Computed values

We ran HISS on defect complex of an oxygen vacancy and an added hydrogen atom near the a-Al₂O₃/a-InGaZnO₄ heterointerface (z = 0.4 Å into amorphous Al₂O₃, with z = 0 at interface 2) (remark: one site in one model; includes a wider rearrangement of the stack; not checked against measurements) and found that its binding energy E_b referenced to an isolated H atom, positive for a bound state, with the defect charge unchanged at +1 is 3.89 eV.
When N on O's site with added H near the interface of amorphous SiO₂ on amorphous InGaZnO₄ (model 2) (z = 1.5 Å into amorphous InGaZnO₄, with z = 0 at interface 1) is calculated with HISS (remark: one site in one model; an unsure charge correction; the passivant doesn't stay bonded at the defect; a nearby site is lower; a lower state of another sort isn't counted; includes a wider rearrangement of the stack; its depth differs with its charge; not checked against measurements), the hydrogen binding energy (positive when bound, relative to the free atom) for E_F at the top of the valence band of amorphous InGaZnO₄ is 7.12 eV.
When Al on Zn's site with added H near the interface of amorphous Al2O3 on amorphous InGaZn4O7 (0.1 Å into the amorphous InGaZn4O7 from interface 1) is calculated with r2SCAN (remark: one site in one model; the passivant doesn't stay bonded at the defect; its depth differs with its charge; not checked against measurements), the hydrogen binding energy (positive when bound, relative to the free atom) for E_F at the top of the valence band of amorphous InGaZn₄O₇ is 4.18 eV, the binding energy E_b referenced to an isolated H atom, positive for a bound state, for the Fermi level at the middle of the amorphous InGaZn₄O₇ band gap is 3.52 eV and the H binding energy with E_F at the conduction band edge of a-InGaZn₄O₇ (free-atom reference, positive = bound) is 2.86 eV.
We ran HISS on an O vacancy with added H near the interface of amorphous Al2O3 on amorphous InGa3Zn2O8 (4.9 Å into the amorphous InGa3Zn2O8 from interface 1) (remark: one site in one model; a lower structure may be missing; the passivant doesn't stay bonded at the defect; includes a wider rearrangement of the stack; its depth differs with its charge; not checked against measurements) and found that its hydrogen binding energy (positive when bound, relative to the free atom) for E_F at the top of the valence band of amorphous InGa₃Zn₂O₈ is 6.14 eV and its binding energy E_b referenced to an isolated H atom, positive for a bound state, for the Fermi level at the middle of the amorphous InGa₃Zn₂O₈ band gap is 4.24 eV.